* Cd4Ca4As3PCl4 (P-6m2): revPBE (remark: doubtful: it includes the strain energy of another functional's geometry) energy of mixing ΔE_mix (reference states: CdCaAsCl and CdCaPCl, both in space group P-6m2) 0.062 meV per atom